Simulation summary

Compound & Space group & System & Method & Remark & Result \\
\hline
a-Al₃O₃N & - & reaction Al-N + NH3 → Al-NH2 + H-N of one molecule with one Al-N bond, attack at Al with 1 O and 3 N nearest neighbors, breaking a typical 1.91 Å bond to N, which has 4 Al neighbors and bond angles of 87°, 113° and 114° with that bond & r²SCAN+rVV10 & not checked against measurements; a learned potential made the glass; other bonds change too; the search is unsure in glasses with a metal & E(pre-reaction complex) − E(empty glass) − E(free molecule) 1.87 eV \\
ligand-exchange pathway from TiH₃I + BH₃ to TiH₄ + BH₂I in the gas phase & - & - & r²SCAN-D4//ωB97X-D3(BJ) & not checked against measurements & ΔH_rxn at 298 K 128.5 kJ mol⁻¹ \\
amorphous Ga-Zn mixed oxide with a molar Ga-to-Zn ratio of 1:5 & - & Ga atom (bonded to 4 O; 3.70 Å from the defect) at interstitial H (charge -1; as H on metal; nearest metals Zn at 1.6 Å, Zn at 1.7 Å, Zn at 2.5 Å, Zn at 3.0 Å and Ga at 3.0 Å) & HSE06 on r²SCAN geometries & such values missed their lab check; a learned potential made the glass; usually not the lowest form at this charge; includes a lasting rearrangement of the glass & ⁷¹Ga QCC (C_Q) -13.2 MHz \\
hexagonal La₂O₃ & - & pair made of a N-for-O substitution and a Sr-for-La substitution, charge +3, spin 1/2, on the O site with 4 La at a mean 2.39 Å, about C1 symmetry, nucleus: Sr with 7 O at 2.42 to 2.86 Å and 1 N at 2.66 Å, part of the defect, 2.66 Å from the atom with the most spin & DD-PBE0 on HSE06 geometries & - & spin density integrated over the atom's Voronoi cell 0.000 electrons \\
hexagonal TaN & P6̄m2, #187 & WC-type, uniaxial compression along [0001], other stress components relaxed & r2SCAN & past the first instability in r2SCAN & length of the most stretched Ta–N bond at 20% compressive strain 2.125 angstrom \\
Al(CH3)2BrCl adsorbed on Al-terminated D023-ZrAl3(110) & - & - & rev-vdW-DF2 & - & closest Br(ads)–Al(surf) contact 2.57 angstrom; closest Cl(ads)–Al(surf) contact 2.40 angstrom; aluminum–bromine bond length in the adsorbate 2.49 angstrom; aluminum–carbon bond length in the adsorbate 1.95 angstrom; aluminum–chlorine bond length in the adsorbate 2.32 angstrom \\
Ni-site W in amorphous Ni₅₅W₄₅ & - & mean of the per-site values & r2SCAN & not checked against measurements; a learned potential made the glass; only 1 site gave a value; sites were chosen for an easy hop of the host's atom & ΔE‡ for the hop into a neighboring Ni vacancy 0.26 eV \\
antipolar o-HfO₂ (Pbca) with 6.25% La cation substitution compensated by 1.56% vacancies on the O sublattice & - & lattice-matched to the polar phase's (111) plane under +2% biaxial strain, own minimum-energy orientation, cation disorder from a single Hf₃₀La₂O₆₃ SQS & r²SCAN+rVV10 & - & effective coordination number of lanthanum 7.2; d_mean(La), bond length 2.433 angstrom; effective coordination number of hafnium 6.6; d_mean(Hf), bond length 2.139 angstrom; effective coordination number of oxygen 3.3; d_mean(O), bond length 2.145 angstrom \\
amorphous In-Zn mixed oxide with a molar In-to-Zn ratio of 2:1 & - & Zn atom (bonded to 4 O; 3.70 Å from the defect) at interstitial H (charge -1; as H on metal; nearest metals Zn at 1.7 Å, In at 1.9 Å, In at 2.7 Å, In at 3.1 Å and In at 3.2 Å) & LAK on r²SCAN geometries & such values missed their lab check; a learned potential made the glass; usually not the lowest form at this charge & C_Q(⁶⁷Zn) -11.6 MHz \\
B-doped InSb (F-43m, 4.5×10²⁰ cm⁻³, 3.12% of In sites substituted) & - & periodically repeated neutral impurity, at the pure host's r2SCAN+rVV10 lattice constants, SOC not included & r2SCAN & not checked against measurements; the doped cell's gap is inverted; the doped cell is a semimetal & rms electron–defect scattering matrix element of the dopant multiplied by supercell volume Ω, for q = 0.83 Å⁻¹ at 0.74 eV from the conduction band edge 230 eV Å³ \\
polar orthorhombic (Pca21) ZrO2 with Tm on 6.25% of the cation sites and compensating vacancies on 1.56% of the O sites & - & stress-free, one quasi-random Zr30Tm2O63 cell, single domain, axis 1 the long one and 3 along the polarization as counted from fluorite & LDA & not checked against measurements & d33 -3.3 pm/V; d31 0.7 pm/V; d32 -3.3 pm/V; d15 -1.0 pm/V; d24 9.6 pm/V; effective piezoelectric coefficient d33,f of a clamped film along c -4.26 pm/V \\
W(110), with half a layer of O in threefold hollows (2×1) & - & C atom (in CH3; bonded to 3 H, and to 3 W of the surface) of the adsorbed product of the step AlMe3 → AlMe2* + Me*, coverage 0.88 per nm² & r²SCAN ΔSCF on r²SCAN+rVV10 geometries & its lab check passed, but had no case like this; the product may have lower forms & BE(C 1s) relative to the Fermi edge with single-line experimental calibration 283.90 eV \\
MoSi₂ deposited by thermal ALD (Mo(CO)₆ pulse, then SiH₃CH₃ pulse) on Mo/Si-terminated tetragonal MoSi₂(110) & - & doses: 10 Pa for 2 s then 100 Pa for 10 s, with 5 s purges & a mean-field microkinetic model on RPBE//rev-vdW-DF2 (worse than guessing on published processes) & this model missed its lab check; growth from the precursor alone may be false; the model has no sink for the precursor's carbon, so any that stays limits growth; saturation is unsure, as dense layers rebuild the surface; no growth of MoSi2, with solid C favoured; that may be false, as this functional puts deposition too far uphill & net Mo GPC at 400 °C 0.00 atoms/nm²; net Si GPC at 400 °C 0.00 atoms/nm² \\
Ge(100)-(2×1):H with one H on each dimer atom & - & etch step (*Ge)2GeI2 + I(g) → (*Ge)GeI3 + *Ge• (I• breaking the Ge-Ge back bond; once the site has reacted with 1 HI), in-plane supercell area: 1.28 nm2 & HSE06-D3(BJ)//r²SCAN+rVV10 & this method missed its lab check on barriers; a structure isn't fully relaxed; its electronic state is in doubt; semilocal DFT tends to lower or remove radicals' barriers; the saddle may be that of another motion; without the halogen atom's spin-orbit coupling & energy of the TS referenced to the separated reactants -0.61 eV \\
monoclinic ZrO₂ & - & pair made of a C-for-O substitution and an Y-for-Zr substitution, charge 0, spin 1/2, on the O site with 3 Zr at a mean 2.09 Å, about C1 symmetry, nucleus: O with 3 Zr at 2.04 to 2.15 Å, 2.74 Å from the atom with the most spin & PBEsol on HSE06 geometries & the sign means little, as η is near 1 & ¹⁷O C_Q 0.33 MHz \\
Si on Ni's site in amorphous Ni55W45 & - & mean over sites & r2SCAN & this method missed its lab check; a learned potential made the glass; only 2 sites gave a value; sites were chosen for an easy hop of the host's atom & relative activation energy for vacancy hopping vs Ni (barrier difference less binding) 0.05 eV \\
single palladium adatom at the B-type step edge, with its triangular microfacet, on hafnium (0001) & - & - & transition-state theory on PBEsol & the same calculation in r2SCAN+rVV10 missed its lab check on barriers & terrace hopping rate per path at 25 °C 1.4e+08 s⁻¹; terrace hopping rate per path at 100 °C 9.7e+08 s⁻¹; terrace hopping rate per path at 250 °C 8.9e+09 s⁻¹; terrace hopping rate per path at 400 °C 3e+10 s⁻¹ \\
cubic BAs & F4̄3m, #216 & Au interstitial & HSE06 & a lower state may be missing; not converged with the cell's size; spin-orbit coupling matters here, and is left out; less sure for a partly filled d or f shell; a charge may not be stable; this method missed its lab check & (0/1−) charge transition level above the VBM 1.42 eV; (0/1−) charge transition level below the CBM 0.41 eV \\
4H-SiC & P6₃mc, #186 & Al-for-C substitution, k configuration on the C sublattice, M(q = +5) = 0 μ_B, M(q = +4) = 1 μ_B & DD-r²SCAN & it has rearranged away from the named sites; an unsure charge correction; such values missed their lab check & relaxation energy in charge state +5, from the equilibrium geometry of charge state +4 0.45 eV; Huang-Rhys parameter for charge state +5, from the relaxed geometry of charge state +4 7.7; effective vibrational quantum ħΩ at charge +5 along the generalized coordinate Q between charge states +5 and +4 51 meV; relaxation energy in charge state +4, from the equilibrium geometry of charge state +5 0.45 eV; Huang-Rhys parameter for charge state +4, from the relaxed geometry of charge state +5 7.7; effective vibrational quantum ħΩ at charge +4 along the generalized coordinate Q between charge states +5 and +4 52 meV \\
amorphous In-Zn mixed oxide with a molar In-to-Zn ratio of 5:1 & - & O atom (bonded to 3 In at 2.07 to 2.20 Å), quenched structure 7, no defects & LAK on r²SCAN geometries & such values missed their lab check; a learned potential made the glass; the sign means little, as η is near 1 & oxygen-17 quadrupolar coupling C_Q 3.07 MHz \\
a-Ga₂O₃ & - & reaction Ga-O + H2 → Ga-H + H-O of one molecule with one Ga-O bond, lowest identified by screening such bonds & rev-vdW-DF2 on r²SCAN+rVV10 geometries & barely checked against measurements; a learned potential made the glass; probably about 0.2 eV too low, to judge by coupled cluster on molecules; the search is unsure in glasses with a metal; reducing the cations instead may be far more favourable; includes a lasting rearrangement of the glass & energy of the transition state with respect to the separated reactants (free molecule and glass) 0.38 eV \\
wurtzite GaN & P6₃mc, #186 & pair made of a Ge-for-Ga substitution and a N interstitial, charge +1, spin 1/2, about C1 symmetry, nucleus: Ga with 4 N at 1.93 to 1.95 Å, 4.54 Å from the atom with the most spin & r²SCAN on HSE06 geometries & - & ⁶⁹Ga quadrupole coupling constant -5.07 MHz; spin density integrated over the atom's Voronoi cell 0.005 electrons \\
one Ne atom on free-standing monolayer 1H-MoS2 with two neighbouring S vacancies in the upper face & - & - & RPBE-D3(0) on r²SCAN+rVV10 geometries & r2SCAN+rVV10 missed its lab check on the few such cases measured & E_ads,phys (upper side, < 0 if bound) -0.048 eV \\
amorphous multicomponent oxide with In, Ga and Zn cations in a mole ratio of 10:1:1 & - & O atom (bonded to 2 In and 2 Zn; 2.93 Å from the defect) at an O vacancy (charge +2; the missing O was bonded to 2 In and 2 Zn; nearest metals Zn at 2.2 Å, In at 2.3 Å, In at 2.5 Å, Zn at 2.5 Å and In at 3.4 Å) & r2SCAN & not checked against measurements; a learned potential made the glass; without the cell's charged background, about 0.2 eV higher per unit of positive charge; with the core hole its sign may differ & initial-state O 1s core-level binding energy shift relative to the O average in the defect-free film -0.14 eV; initial-state O 1s core-level shift (CLS) from the same atom's binding energy in the pristine structure -0.06 eV \\
beta-PbF₂ (111) & - & ligand transfer F* + SiCl2(CH3)2 → Cl* + SiFCl(CH3)2, which hands Cl to a top Pb atom (originally bonded to 7 F), in-plane supercell area: 1.35 nm2 & RPBE//r²SCAN+rVV10 & not checked against measurements; may include a rearrangement of the surface & reaction energy from the most strongly bound state found to the separated products 0.04 eV \\
amorphous Ga-Zn mixed oxide with a molar Ga-to-Zn ratio of 1:1 & - & O atom (bonded to 2 Ga and 2 Zn; to 2 Ga and 1 Zn without the defect; 2.93 Å from the defect) at an O vacancy holding one H (charge +1; as H on metal; the missing O was bonded to 1 Ga and 2 Zn; nearest metals Zn at 1.6 Å, Zn at 1.9 Å, Ga at 2.8 Å, Ga at 3.2 Å and Ga at 3.4 Å) & r2SCAN & such values missed their lab check; a learned potential made the glass; includes a lasting rearrangement of the glass; the sign means little, as η is near 1 & oxygen-17 quadrupolar coupling C_Q -3.26 MHz; electric field gradient asymmetry parameter 0.96 \\
β-Si₃N₄(0001) with 6.0 NH₂/nm² and 6.0 NH/nm² & - & band of the antisymmetric C-H stretch of CH2 bonded to C and N (mixed with the C-H stretch of CH3 bonded to N; 2 modes per cell) at the reacting site after the step N-Hf(NH2)(NEtMe)2* + NH3 → N-Hf(NH2)2(NEtMe)* + HNEtMe (earlier: Hf(NEtMe)4 binds at N-H and loses NEtMe as HNEtMe, then NH3 replaces the grafted group's NEtMe with NH2, releasing HNEtMe), slab model with a cell area of 1.5 nm² & rev-vdW-DF2 & the product may have lower forms & mean bond length ⟨r⟩ of the stretching bonds 1.116 angstrom \\
clean Co(0001) & - & C atom (bonded to H and 2 C, and to 3 Co of the surface; one of 2 alike) of intact adsorbed Mo(C6H6)2, at a coverage of 1.19/nm² & PBEsol ΔSCF on r²SCAN+rVV10 geometries & its lab check passed, but had no case like this; partly dissociated, with a bond stretched by over 18% & BE(C 1s) relative to the Fermi edge with single-line experimental calibration 284.75 eV \\
hexagonal Re & P6₃/mmc, #194 & Au diffusion via vacancies, on the Re sublattice, in a pair with one Re vacancy & PBEsol on r²SCAN geometries & the same calculation in r2SCAN missed its lab check on differences between solutes & E_a for diffusion, equilibrium c_v 5.15 eV; diffusion activation energy at constant vacancy concentration 1.66 eV \\
wurtzite ZnO & P6₃mc, #186 & Te-for-O substitution, lowest formation energy configuration for each q & HSE06 & not checked against measurements & formation energy change ΔE_form of the defect in charge state 0 for a -1.5% hydrostatic change in cell volume 298 meV; formation energy change ΔE_form of the defect in charge state 0 for a +1.5% hydrostatic change in cell volume -290 meV; strain-induced shift in formation energy under -2% in-plane biaxial strain on (001), charge state q = 0 397 meV; strain-induced shift in formation energy under +2% in-plane biaxial strain on (001), charge state q = 0 -422 meV; change in defect formation energy at -1% strain under uniaxial stress along [100], charge state 0 56 meV; change in defect formation energy at +1% strain under uniaxial stress along [100], charge state 0 -59 meV \\
CuAu-I ordered InGaAs₂ & P4̄m2, #115 & pair made of a Si-for-Ga substitution and an In vacancy, In and Ga in alternate (001) planes (the real alloy is mostly random), charge 0, C1 symmetry, local vibrational mode: the 3rd highest of 3 & r2SCAN & a nearby empty level may soften the modes too much & harmonic vibrational frequency shift on substituting ³⁰Si for the defect's ²⁸Si -9.2 cm^-1 \\
diamond cubic Si & Fd3̄m, #227 & pair made of Zn at a substitutional site and the Cr interstitial, charge -1, spin 5/2, about C3v symmetry, nucleus: Cr with 1 Zn at 2.48 Å and 9 Si at 2.51 to 2.78 Å, part of the defect and with the most spin & HSE06 & not checked against measurements & chromium-53 nuclear quadrupole coupling constant (NQCC) 5.46 MHz; asymmetry parameter η 0.00 \\